r2SCAN on r2SCAN+rVV10 geometries predicts that a slab model of the orthorhombic Pca21 HfO2 (100) surface (free-standing, 6 cation layers) (polar axis c, 1×2 cell, bare, doped with 1 N for O and 1 F for O per 51 Å² cell, dopants in the second cation layer) (remark: not checked against measurements; the doped film is only metastable) has an E_sol(N), HF and NH3 consumed, H2O released of 1.918 eV per N and an E_vac offset change vs. undoped film (dopant-side face − far face) of -0.42 eV.
one-shot HSE06 on r2SCAN+rVV10 orbitals and geometries gives a free-standing 6-cation-layer (0001) slab of hexagonal P-3m1 La2O3 (indexed on a 3.9 × 3.9 × 6.1 Å cell, 2×2 cell, bare, doped with 2 N for O and 1 O vacancy per 53 Å² cell, dopants in the second cation layer) (remark: not checked against measurements) an energy to dissolve nitrogen, consuming NH3 and producing H2O of 3.718 eV per N.